Simulation summary

| formula | system | functional | remark | ⁶⁹Ga isotropic hyperfine coupling [MHz] | Ga-69 dipolar hyperfine constant A_dip (A∥ = A_iso + 2A_dip) [MHz] |
|---|---|---|---|---|---|
| wurtzite GaN | S_N–V_N complex, charge +1, spin 1/2, about C1 symmetry, nucleus: Ga with 2 N at 1.95 Å, 1 S at 2.34 Å and 1 Ga at 2.62 Å, 3.16 Å from the atom with the most spin | PBEsol on HSE06 geometries | the isotropic part lacks core polarization | 900 | 32.9 |
| monoclinic Ga2O3 | Ge_Ga–Mg_Ga complex, charge +1, spin 1/2, on the Ga site with 4 O at a mean 1.84 Å and the Ga site with 6 O at a mean 2.00 Å, about C1 symmetry, nucleus: Ga with 4 O at 1.82 to 1.91 Å, 3.27 Å from the atom with the most spin | DD-PBE0 on HSE06 geometries | the isotropic part lacks core polarization | -39.2 | 0.56 |